SiO2(101)-supported Sn_6 (α-cristobalite phase, 2.4 –OSiMe3 and 2.4 –OH per nm² of surface), lowest-energy flat-lying configuration by r2SCAN+rVV10 (remark: the flat form isn't level) -> shortest Sn-Sn distance in the cluster 2.72 angstrom, shortest distance to a surface H atom 3.16 angstrom, net Bader charge of the cluster 0.12 e, ms of the cluster (Hirshfeld, net) 0.0 μ_B, adhesion energy from a single-point free-cluster reference at the supported geometry (positive if bound) 0.59 eV